a-InGaZnO₄ (cooling rate 3 K/ps), Ga atom (with a share of the trapped electrons; neighbours O at 1.84, 1.89 and 1.90 Å; nearest metal In at 2.60 Å; 2.03 Å from the defect) at an O vacancy holding one H (charge -1; as H on metal; the missing O was bonded to 1 Ga and 3 Zn; nearest metals Zn at 2.0 Å, Ga at 2.0 Å, In at 2.1 Å, Zn at 2.8 Å and Ga at 2.9 Å) by HSE06 ΔSCF on r2SCAN geometries (remark: not checked against measurements; a learned potential made the glass; metals trap two of the electrons, and in HSE06 such forms are almost never as stable as charge +1; without the cell's charged background, about 0.2 eV higher per unit of positive charge) → Ga 2p core-level shift (CLS) from the mean Ga binding energy in the pristine film -0.71 eV